- GeSi4C5 in P3m1, on the lattice of SnSi4C5: PBEsol mean electron mass 0.37 electron masses
- orthorhombic magnesium germanium nitride, -2.25% biaxial strain in the (001) plane, other dimensions held: PBEsol+D3 mean electron mass 0.25 electron masses
- Ga2AlSb3 in I-4m2: PBEsol mean electron mass 0.03 electron masses
- Ga2AlBN4 in Pmm2: LDA mean electron mass 0.31 electron masses